Simulation summary

MS2 predicts that trigonal PtCo<sub>4</sub>Ru<sub>2</sub>Ge<sub>2</sub>Si<sub>2</sub> in P3m1, trigonal (remark: doubtful: it includes the strain energy of another functional's geometry) has a mixing energy relative to Ru<sub>2</sub>Co<sub>5</sub>Ge<sub>2</sub>Si<sub>2</sub> and Ru<sub>2</sub>Pt<sub>5</sub>Ge<sub>2</sub>Si<sub>2</sub> in the P3m1 structure of -29.90 meV/atom.

MS2 gives Ru2CoPt4Ge2Si2 in P3m1 (remark: doubtful: it includes the strain energy of another functional's geometry) a mixing energy relative to Ru<sub>2</sub>Co<sub>5</sub>Ge<sub>2</sub>Si<sub>2</sub> and Ru<sub>2</sub>Pt<sub>5</sub>Ge<sub>2</sub>Si<sub>2</sub> in the P3m1 structure of 29.72 meV/atom.